DFT results

## amorphous ternary oxide containing indium and zinc in a mole ratio of 1 to 1, hydroxyl's O at an O vacancy holding two H (charge +2)
LAK ΔSCF on r²SCAN geometries results
remark: a learned potential made the glass; without the cell's charged background, about 0.2 eV higher per unit of positive charge; some sites aren't minima in HSE06
site-averaged O 1s CLS (4 sites, site BE minus mean O BE in the defect-free film): 1.64 eV
minimum ΔE$_B$(O 1s) over 4 sites, referenced to the mean for O in the defect-free film: 1.47 eV
XPS binding-energy shift of O 1s from the oxygen average in the defect-free film (highest value among 4 sites): 2.03 eV

## bare Si$_{0.5}$Ge$_{0.5}$(100) in the p(2×2) buckled-dimer reconstruction, O atom (bonded to H and C) of intact adsorbed hexafluoroacetylacetone (enol), coverage 0.82 × 10¹⁴ cm⁻²
HSE06 ΔSCF on r²SCAN+rVV10 geometries results
remark: not checked against measurements; one random arrangement of the alloy
core-level O 1s binding-energy shift (relative to O bonded to H and C in gaseous Hhfac): -2.60 eV

## distorted, bare (100) slab of cubic TaN, O atom (bonded to O, and to Ta of the surface; one of 2 alike) of intact adsorbed O2, coverage 0.65 × 10¹⁴ cm⁻²
PBEsol ΔSCF on r²SCAN+rVV10 geometries results
remark: not checked against measurements; the thin slab distorts; the surface is metastable, as it has a lower form; the slab is probably too thin, so it may be 0.4 eV off; at best metastable, as a reacted form is lower
ΔE$_B$(O 1s) relative to O bound to 2 H in H$_2$O(g), with the adsorbate-free work function φ added to the Fermi-referenced E$_B$: -5.41 eV

## a-SiO$_2$ on a-InGaZnO$_4$, O atom (bonded to 1 H at 0.99 Å and 2 In at 2.03 to 2.08 Å; bonded to the added H; 1.2 Å into the amorphous InGaZnO4 from the interface) at an O vacancy with added H (charge +3; 1.8 Å into the amorphous InGaZnO4 from the interface) in a stack
PBEsol ΔSCF on HSE06 geometries results
remark: atoms' shifts narrowly missed their lab check; one small model of the interface; includes a wider rearrangement of the stack; atoms move off their sites; the passivant doesn't stay bonded at the defect; a final state kept from drawing electrons into an empty level
O 1s binding energy shift with respect to the same atom without the defect: 2.60 eV
ΔE$_B$^initial(O 1s) vs. the same atom without the defect: 2.04 eV
core-hole screening contribution to the O 1s shift with respect to the same atom in the absence of the defect: 0.56 eV

## TiN(111)/orthorhombic Hf$_{0.5}$Zr$_{0.5}$O$_2$/TiN(111) stack, O atom (bonded to 2 Ti at 2.12 to 2.32 Å and 2 Zr at 2.13 to 2.17 Å; 2.9 Å from the defect's centre; 1.6 Å into the orthorhombic Hf0.5Zr0.5O2 from the electrode's outer plane that the polarization points towards) at Al on Ti's site (in the electrode's outer plane that the polarization points towards) in a stack
LAK ΔSCF on r²SCAN geometries results
remark: atoms' shifts narrowly missed their lab check; one small model of the interface; includes a wider rearrangement of the stack; atoms move off their sites; the stack's own moments are left out; the shift's zero is unsure by a few tenths of an eV
core-level O 1s binding-energy shift (relative to the mean line 3 to 5.5 Å from the metal in the orthorhombic Hf0.5Zr0.5O2 without the defect): -0.61 eV

## monoclinic ZrO$_2$ in P2$_1$/c, O self-interstitial, charge 0, on the O site with 3 Zr at 2.05 to 2.16 Å, atom: O with 1 O at 1.48 Å and 3 Zr at 2.17 to 2.30 Å, bonded to the defect's own O
PBEsol ΔSCF on r²SCAN geometries results
remark: such values missed their lab check
oxygen 1s core-electron binding energy minus its value at the same site in the defect-free lattice: 2.61 eV
O 1s binding energy minus its site-averaged value in the defect-free lattice: 2.39 eV

## amorphous InGaZnO4 of low density (4.75 g/cm³), O atom (neighbours Ga at 1.94 Å (which has 4 O), Zn at 2.07 Å (4 O), In at 2.08 Å (4 O), Zn at 2.18 Å (4 O)), defect-free, quenched sample 8
HSE06 ΔSCF on r²SCAN geometries results
remark: not checked against measurements; a learned potential made the glass
O 1s binding energy relative to the average for oxygen in the defect-free film: 0.54 eV

## TiN(001)/a-Al$_2$O$_3$/TiN(001) stack with 5.2 extra O atoms per nm², O atom (bonded to 1 Ti at 1.80 Å and 2 Al at 1.88 to 1.96 Å; 1.9 Å into the amorphous Al2O3 from the electrode's outer plane) in a stack
LAK ΔSCF on r²SCAN geometries results
remark: atoms' shifts narrowly missed their lab check; one small model of the interface; the stack has a lower, rebuilt form; the shift's zero is unsure by a few tenths of an eV
core-level shift (CLS) of O 1s from its mean binding energy in amorphous Al$_2$O$_3$ between 3 and 5.5 Å from the metal: -0.83 eV

## Al$_2$O$_3$/Si(001), O atom (bonded to 2 Si at 1.65 to 1.66 Å with an angle of 148°; 0.2 Å into the Si from the interface) in a stack
PBEsol ΔSCF on HSE06 geometries results
remark: atoms' shifts narrowly missed their lab check; one small model of the interface; includes this model's interface dipole
oxygen 1s binding energy minus its average over the interior of the amorphous Al$_2$O$_3$ layer: -0.31 eV
ΔE$_B$(O 1s, initial state) relative to the amorphous Al$_2$O$_3$ interior mean: 0.54 eV
screening contribution to the O 1s binding energy shift relative to the average in the amorphous Al$_2$O$_3$ interior: -0.85 eV

## amorphous In-Ga oxide (In:Ga = 1:2), O atom (of those within 4 Å) whose 1s level changes most at an O vacancy (charge 0)
LAK ΔSCF on r²SCAN geometries results
remark: not checked against measurements; a learned potential made the glass; some sites include a lasting rearrangement of the glass
site-averaged O 1s CLS (9 sites, site BE minus mean O BE in the defect-free film): -0.21 eV
minimum ΔE$_B$(O 1s) over 9 sites, referenced to the mean for O in the defect-free film: -1.08 eV
XPS binding-energy shift of O 1s from the oxygen average in the defect-free film (highest value among 9 sites): 0.59 eV
O 1s XPS BE shift variability between sites (1 SD, n = 9): 0.48 eV
ΔBE(O 1s) vs. the defect-free film's O mean, avg. of the 3 sites bonded to 2 In + 1 Ga: -0.61 eV
ΔBE(O 1s) vs. the defect-free film's O mean, avg. of the 3 sites bonded to 1 In + 2 Ga: -0.16 eV

## SiO$_2$/Si(001), O atom (bonded to 1 Si at 1.64 Å and 1 As at 1.80 Å with an angle of 134°; bonded to the added As; 1.9 Å into the amorphous SiO2 from the interface) at a Si dangling bond (backed by three O) with As in place of the Si (charge 0; 3.0 Å into the amorphous SiO2 from the interface) in a stack
PBEsol ΔSCF on HSE06 geometries results
remark: atoms' shifts narrowly missed their lab check; one small model of the interface
O 1s binding energy shift with respect to the same atom without the defect: -0.48 eV
ΔE$_B$^initial(O 1s) vs. the same atom without the defect: 0.03 eV
core-hole screening contribution to the O 1s shift with respect to the same atom in the absence of the defect: -0.51 eV

## overlayer of Al$_2$O$_3$ on (001)-oriented In$_{0.5}$Ga$_{0.5}$As terminated by cations, O atom (bonded to 3 Al at 1.72 to 1.86 Å; 1.7 Å into the amorphous Al2O3 from the interface) in a stack
HSE06 ΔSCF results
remark: atoms' shifts narrowly missed their lab check; one small model of the interface; the alloy is an ordered stand-in
oxygen 1s binding energy minus its average over the interior of the amorphous Al$_2$O$_3$ layer: -1.15 eV

## glassy Ga$_2$O$_3$, O atom (of a hydroxyl; neighbours Ga at 1.88 Å (which has 5 O), Ga at 1.92 Å (5 O); H at 1.012 Å; 1.01 Å from the defect) at interstitial H (charge -1; as a hydroxyl; nearest metals Ga at 2.0 Å, Ga at 2.5 Å, Ga at 2.5 Å, Ga at 3.1 Å and Ga at 3.7 Å)
r²SCAN ΔSCF results
remark: a learned potential made the glass; metals trap two of the electrons, and in HSE06 such forms are almost never as stable as charge +1; without the cell's charged background, about 0.2 eV higher per unit of positive charge
O 1s binding energy relative to the average for oxygen in the defect-free film: -0.10 eV

## a-HfO$_2$ on a-In$_2$O$_3$, O atom (bonded to 3 Hf at 1.95 to 2.63 Å; 1.7 Å into the amorphous HfO2 from the interface) in a stack
r²SCAN ΔSCF on HSE06 geometries results
remark: atoms' shifts narrowly missed their lab check; one small model of the interface; includes this model's interface dipole
oxygen 1s binding energy minus its average over the interior of the amorphous In$_2$O$_3$ layer: -0.43 eV

## HfZrO4 in Pc, Ga on Hf's site next to interstitial H, polar orthorhombic phase, Hf and Zr in alternate (001) planes, charge 0, atom: O with 1 H at 0.98 Å, 1 Ga at 2.04 Å, 1 Hf at 2.36 Å and 1 Zr at 2.38 Å, 1.0 Å from the defect
r²SCAN ΔSCF results
remark: such values missed their lab check
oxygen 1s core-electron binding energy minus its value at the same site in the defect-free lattice: 1.86 eV
O 1s binding energy minus its site-averaged value in the defect-free lattice: 1.64 eV
O 1s initial-state CLS vs. the equivalent site in defect-free bulk: 1.33 eV
ΔE$_B$(O 1s) due to final-state effects (vs. the same site in the pristine host): 0.53 eV

## OH-terminated MgO(111) with a bridging OH density of 13.1 nm⁻², O atom (in C2F3O2; bonded to C; accepting 2 H bonds from O) of the adsorbed product of the step OH* + CF3COOH → O2CCF3* + H2O, coverage 1.09 × 10¹⁴ cm⁻²
r²SCAN ΔSCF on r²SCAN+rVV10 geometries results
remark: not checked against measurements; the product may have lower forms; less sure, as electrons probably drifted into a level that the hole pulls down
O 1s core-level shift with respect to C-bound O in gaseous CF$_3$COOH: -4.07 eV
O 1s core-level shift minus its initial-state part, relative to O bonded to C in gas-phase CF$_3$COOH: -1.51 eV

## a-ZrO$_2$ on a-Al$_2$O$_3$, O atom (bonded to 1 Al at 1.81 Å and 2 Zr at 2.12 to 2.14 Å; 0.1 Å into the amorphous Al2O3 from the interface) in a stack
PBEsol ΔSCF on HSE06 geometries results
remark: atoms' shifts narrowly missed their lab check; one small model of the interface; includes this model's interface dipole
oxygen 1s binding energy minus its average over the interior of the amorphous ZrO$_2$ layer: 0.12 eV
ΔE$_B$(O 1s, initial state) relative to the amorphous ZrO$_2$ interior mean: -0.24 eV
screening contribution to the O 1s binding energy shift relative to the average in the amorphous ZrO$_2$ interior: 0.36 eV

## β-Ga$_2$O$_3$($\bar{2}$01) capped with amorphous Al$_2$O$_3$, O atom (bonded to 3 Al at 1.78 to 1.99 Å; 1.0 Å into the amorphous Al2O3 from the interface) in a stack
PBEsol ΔSCF on HSE06 geometries results
remark: atoms' shifts narrowly missed their lab check; one small model of the interface; the glass has partly ordered; includes this model's interface dipole
O 1s core-level shift (CLS) referenced to the mean binding energy within the β-phase Ga$_2$O$_3$: 0.26 eV
initial-state part of the O 1s shift (relative to the mean line inside the β-Ga2O3): -0.59 eV
final-state (screening) part of the O 1s shift (relative to the mean line inside the β-Ga2O3): 0.85 eV

## monoclinic HfO2(001) between TiN(111) electrodes, O atom (bonded to 3 Hf at 2.03 to 2.57 Å and 1 Ti at 2.16 Å; 2.4 Å into the monoclinic HfO2(001) from the electrode's outer plane) in a stack
PBEsol ΔSCF on r²SCAN geometries results
remark: atoms' shifts narrowly missed their lab check; one small model of the interface; the shift's zero is unsure by a few tenths of an eV
ΔE$_B$(O 1s) relative to the m-HfO$_2$(001) average taken 3–5.5 Å from the metal electrode: -0.57 eV
initial-state (IS) core-level shift ΔE$_{IS}$ of O 1s, with the mean binding energy 3 to 5.5 Å away from the metal in monoclinic HfO$_2$(001) taken as zero: -0.23 eV
final-state component of ΔE$_B$(O 1s) relative to the average over sites 3–5.5 Å from the metal in monoclinic HfO$_2$(001): -0.34 eV

## bixbyite In$_2$O$_3$ in Ia$\bar{3}$, Hf substituting for In next to the O self-interstitial, charge +1, on the In site with 6 O at 2.13 to 2.23 Å, atom: O with 1 O at 1.48 Å, 1 Hf at 2.12 Å and 2 In at 2.18 to 2.30 Å, bonded to the defect's own O
PBEsol ΔSCF on r²SCAN geometries results
remark: such values missed their lab check
O 1s core-level shift relative to the perfect crystal: 2.84 eV

## (110)-oriented GaAs whose outermost Ga atoms each carry one OH and whose outermost As atoms each carry one H, O atom (in ClMoO2; bonded to Mo; one of 2 alike) of the adsorbed product of the step O-H* + MoO2Cl2 → O-MoO2Cl* + HCl, coverage 0.74 × 10¹⁴ cm⁻²
r²SCAN ΔSCF on r²SCAN+rVV10 geometries results
remark: not checked against measurements; the surface is metastable, as it has a lower form; the product may have lower forms; less sure, as electrons probably drifted into a level that the hole pulls down
O 1s core-level shift with respect to Mo-bound O in gaseous MoO$_2$Cl$_2$: -2.67 eV
O 1s core-level shift minus its initial-state part, relative to O bonded to Mo in gas-phase MoO$_2$Cl$_2$: -1.65 eV

## bare Si(100), with buckled dimers (p(2×2)), O atom (bonded to C and Ti; one of 2 alike) of intact adsorbed Ti(OMe)4, coverage 0.85 per nm²
HSE06 ΔSCF on r²SCAN+rVV10 geometries results
remark: not checked against measurements; less sure, as electrons probably drifted into a level that the hole pulls down
core-level O 1s binding-energy shift (relative to O bonded to C and Ti in gaseous Ti(OMe)4): -0.18 eV

## a-Al$_2$O$_3$ on a-In$_3$GaZn$_2$O$_8$, mean line of the regular O atoms inside the amorphous Al2O3 in a stack
PBEsol ΔSCF on HSE06 geometries results
remark: one small model of the interface; includes this model's interface dipole
oxygen 1s binding energy minus its average over the interior of the amorphous In$_3$GaZn$_2$O$_8$ layer: 0.92 eV

## ($\bar{1}$11)-oriented monoclinic HfO$_2$ after surface hydroxylation (2.3 × 10¹⁴ terminal and 2.3 × 10¹⁴ bridging OH groups/cm²), O atom (in C5MoO5; bonded to C, and to Hf of the surface; one of 2 alike) of the adsorbed product of the step Mo(CO)6 → Mo(CO)5* + CO, coverage 0.76 × 10¹⁴ cm⁻²
HSE06 ΔSCF on r²SCAN+rVV10 geometries results
remark: not checked against measurements; the product may have lower forms
core-level O 1s binding-energy shift (relative to O bonded to C in gaseous hexacarbonylmolybdenum): -1.35 eV

## (001)-oriented monoclinic HfO$_2$ on amorphous SiO$_2$, O atom (bonded to 1 Si at 1.69 Å and 2 Hf at 2.06 to 2.15 Å; 1.9 Å from the defect's centre; 0.2 Å into the monoclinic HfO2 from the interface) at an O vacancy (charge 0; 0.2 Å into the monoclinic HfO2 from the interface) in a stack
r²SCAN ΔSCF on HSE06 geometries results
remark: atoms' shifts narrowly missed their lab check; one small model of the interface
O 1s binding energy shift with respect to the same atom without the defect: -0.14 eV

## rutile SnO$_2$ in P4$_2$/mnm, Sb substituting for Sn next to Zn substituting for Sn, charge -1, atom: O with 1 Sb at 1.94 Å, 1 Sn at 2.04 Å and 1 Zn at 2.18 Å, 1.9 Å from the defect
PBEsol ΔSCF on r²SCAN geometries results
remark: such values missed their lab check
O 1s core-level shift relative to the perfect crystal: -0.59 eV

## zircon-type ZrSiO$_4$, Zr vacancy, charge -2, atom: O with 1 O at 1.49 Å, 1 Si at 1.71 Å and 1 Zr at 2.38 Å, 2.3 Å from the defect
HSE06 ΔSCF on r²SCAN geometries results
remark: such values missed their lab check
O 1s core-level shift relative to the perfect crystal: 2.09 eV

## amorphous In-Ga-Zn-O (In:Ga:Zn = 2:2:1), O atom (neighbours Zn at 1.98 Å (which has 4 O), In at 2.11 Å (5 O), Zn at 2.12 Å (5 O), In at 2.27 Å (6 O)), defect-free, melt-quenched sample 4
LAK ΔSCF on r²SCAN geometries results
remark: not checked against measurements; a learned potential made the glass
O 1s binding energy relative to the average for oxygen in the defect-free film: -0.76 eV

## HfO2/SiO2 on Si0.75Ge0.25(001) strained to Si, O atom (bonded to 1 Si at 1.56 Å and 1 Hf at 2.01 Å with an angle of 126°; 0.1 Å into the amorphous HfO2 from the SiO2/HfO2 interface nearest the channel's upper face) in a stack
HSE06 ΔSCF results
remark: atoms' shifts narrowly missed their lab check; one small model of the interface; the alloy is an ordered stand-in; includes this model's interface dipole
O 1s core-electron binding-energy shift ΔE$_b$ against the interior average of the amorphous SiO$_2$ on the top face of the channel: -1.58 eV

## sapphire (Al$_2$O$_3$), As substituting for Al, charge 0, atom: O with 3 Al at 1.85 to 1.98 Å and 1 As at 2.14 Å, 2.1 Å from the defect
HSE06 ΔSCF on r²SCAN geometries results
remark: such values missed their lab check
O 1s core-level shift relative to the perfect crystal: -0.32 eV

## α-cristobalite SiO2(101) with 4.9 single silanols per nm², O atom (in C9H17HfN2O3; bonded to O and C; accepting an H bond from O) of the adsorbed product of the step O-Hf(C5H5)(NMe2)2* + O3 → O-Hf(NMe2)2(C5H5O3)* (earlier: HfCp(NMe2)3 binds at O-H and loses NMe2 as HNMe2), coverage 0.61 per nm²
PBEsol ΔSCF on r²SCAN+rVV10 geometries results
remark: not checked against measurements; the product may have lower forms; less sure, as electrons probably drifted into a level that the hole pulls down
O 1s core-level shift with respect to O bound to another O in gaseous O$_3$: -2.57 eV

## anatase TiO$_2$(001) hydroxylated to 4.7 terminal OH groups/nm², O atom (in C2F3O2; bonded to C; accepting an H bond from O) of the adsorbed product of the step OH* + CF3COOH → O2CCF3* + H2O, coverage 0.78 × 10¹⁴ cm⁻²
r²SCAN ΔSCF on r²SCAN+rVV10 geometries results
remark: not checked against measurements; the real surface's full reconstruction is left out; the product may have lower forms
O 1s core-level shift with respect to C-bound O in gaseous CF$_3$COOH: -1.86 eV
initial-state O 1s chemical shift referenced to C-bonded O in the free CF$_3$COOH molecule: 0.06 eV
O 1s core-level shift minus its initial-state part, relative to O bonded to C in gas-phase CF$_3$COOH: -1.92 eV